First-principles data

Cu₂Ga₂TeS₃ (space group C2, no. 5), Te vacancy (VTe) by DFT-HSE06 (remark: further charges may be stable) => (+2/0) transition level above the valence band 0.22 eV, (+2/0) transition level below the conduction band 1.55 eV, (0/-1) acceptor level above the valence band 1.41 eV, (0/-1) acceptor level below the conduction band 0.36 eV, (-1/-2) double acceptor level above the valence band 1.54 eV, (-1/-2) double acceptor level below the conduction band 0.23 eV
zinc-blende InP, Si–vacancy complex (SiIn–VIn) by DFT-HSE06 (remark: Si_In–v_In can rearrange into a lower defect) => (0/-1) acceptor level above the valence band 0.44 eV, (0/-1) acceptor level below the conduction band 0.91 eV, (-1/-2) double acceptor level above the valence band 0.76 eV, (-1/-2) double acceptor level below the conduction band 0.60 eV
Ba₄SeS₃ (space group Cmmm, no. 65), substitutional N impurity at the Se site (NSe) by r²SCAN+rVV10 with HSE06 band edges => (+1/0) donor level above the valence band 0.90 eV, (+1/0) donor level below the conduction band 2.09 eV, (0/-1) acceptor level above the valence band 1.89 eV, (0/-1) acceptor level below the conduction band 1.10 eV
AgBiS₂ (space group R3̄m, no. 166), substitutional Pb impurity at the Bi site (PbBi) by DFT-HSE06 => (0/-1) acceptor level above the valence band 0.00 eV, (0/-1) acceptor level below the conduction band 1.11 eV
CdGa₄As₄S (space group R3m, no. 160), Cd vacancy (VCd) by r²SCAN with HSE06 band edges (remark: further charges may be stable) => (-1/-2) double acceptor level above the valence band 0.49 eV, (-1/-2) double acceptor level below the conduction band 0.75 eV
Pb₂NbO₂(SeO₃)₂Cl (space group P2₁, no. 4), substitutional Tl impurity at the Pb site (TlPb), site 2a at 0.18 0 0.2 by DFT-HSE06 => (+1/-1) transition level above the valence band 1.02 eV, (+1/-1) transition level below the conduction band 2.57 eV
argutite (GeO₂), Al–Si complex (AlGe–SiGe) by PBE0 => (0/-1) acceptor level above the valence band 0.79 eV
HfO2 (space group Pca21), W on Hf's site by DD-RSH-CAM (remark: further charges may be stable) => (+2/+1) double donor level above the valence band 3.29 eV, (+2/+1) double donor level below the conduction band 3.90 eV, (+1/0) donor level above the valence band 3.63 eV, (+1/0) donor level below the conduction band 3.56 eV, (0/-1) acceptor level above the valence band 5.01 eV, (0/-1) acceptor level below the conduction band 2.17 eV
BaBiBS4 (space group C2/m), B vacancy by DFT-HSE06 (remark: further charges may be stable) => (+3/+1) transition level above the valence band 1.07 eV, (+3/+1) transition level below the conduction band 1.71 eV, (+1/-1) transition level above the valence band 1.71 eV, (+1/-1) transition level below the conduction band 1.08 eV, (-1/-3) transition level above the valence band 1.89 eV, (-1/-3) transition level below the conduction band 0.90 eV
YP₅ (space group P2₁/m, no. 11), Y vacancy (VY) by DFT-HSE06 => (+1/0) donor level above the valence band 0.11 eV, (+1/0) donor level below the conduction band 0.60 eV
CaAu₂O₄ (space group I4₁/a, no. 88), substitutional Tm impurity at the Ca site (TmCa) by DFT-HSE06 (remark: further charges may be stable; 4f levels left out) => (+1/0) donor level above the valence band 2.88 eV, (+1/0) donor level below the conduction band 0.47 eV
wurtzite ZnO (space group P6₃mc, no. 186), substitutional Sn impurity at the Zn site (SnZn) by DFT-r2SCAN (remark: at or just beyond a band edge in HSE06) => (+1/0) donor level above the valence band 1.53 eV
Sb₂S₃ (space group P1̄, no. 2), S vacancy (VS), site 2i at 0.28 0.43 0.61 by DFT-HSE06 (remark: further charges may be stable; From another starting structure this defect rearranged the whole cell, so a lower form exists, its energies are upper limits, and its levels may be wrong) => (+2/0) transition level above the valence band 0.55 eV, (+2/0) transition level below the conduction band 1.89 eV, (0/-2) transition level above the valence band 2.42 eV, (0/-2) transition level below the conduction band 0.02 eV
tetragonal PbTiO3 (space group P4mm), O vacancy, site 1b at 0.5 0.5 0.84 by r²SCAN with HSE06 band edges (remark: further charges may be stable) => (+2/0) transition level above the valence band 2.43 eV, (+2/0) transition level below the conduction band 0.63 eV
orthorhombic MgSiN₂, substitutional Li impurity at the Mg site (LiMg) by r²SCAN with HSE06 band edges (remark: further charges may be stable) => (0/-1) acceptor level above the valence band 1.06 eV, (0/-1) acceptor level below the conduction band 4.47 eV
Li₃BN₂ (space group P2₁/c, no. 14), N interstitial (Nᵢ) by r²SCAN with HSE06 band edges => (+1/0) donor level above the valence band 0.68 eV, (+1/0) donor level below the conduction band 4.03 eV, (0/-1) acceptor level above the valence band 2.28 eV, (0/-1) acceptor level below the conduction band 2.43 eV, (-2/-3) triple acceptor level above the valence band 3.33 eV, (-2/-3) triple acceptor level below the conduction band 1.37 eV